Relaxed structures from a DFT study of the aqueous cleavage of the Si-H bond of Si(SiH3)3-H (a cluster model of silicon) by HF; no further explicit waters

They can include metastable forms and fragments. Learned potentials proposed many of the starting structures.

The reactants' complex (1 F, 11 H and 4 Si atoms, singlet), relaxed in B3LYP-D4 in a continuum of water:
16
pbc="F F F"
Si -1.113 -0.879 1.709
Si 0.303 -1.088 -0.15
Si -0.825 -0.306 -2.052
Si 2.209 0.232 0.205
H 0.697 -2.513 -0.34
F -0.897 3.329 0.428
H -1.475 0.557 1.861
H -0.442 -1.331 2.956
H -2.364 -1.663 1.531
H 0.043 -0.372 -3.258
H -1.215 1.113 -1.829
H -2.057 -1.097 -2.311
H 3.124 0.183 -0.966
H 2.957 -0.218 1.409
H 1.785 1.643 0.414
H -0.73 2.409 0.393

The products' complex (1 F, 11 H and 4 Si atoms, singlet), relaxed in B3LYP-D4 in a continuum of water:
16
pbc="F F F"
Si -0.484 1.075 -2.386
Si 0.076 0.426 -0.194
Si 1.604 -1.364 -0.221
Si -1.857 -0.107 1.038
H 1.297 -0.038 3.185
F 0.809 1.718 0.534
H -1.418 2.231 -2.369
H -1.146 -0.077 -3.053
H 0.735 1.447 -3.152
H 0.979 -2.48 -0.979
H 2.864 -0.961 -0.898
H 1.917 -1.825 1.156
H -2.765 1.068 1.116
H -2.553 -1.214 0.331
H -1.512 -0.548 2.413
H 1.454 0.647 3.479
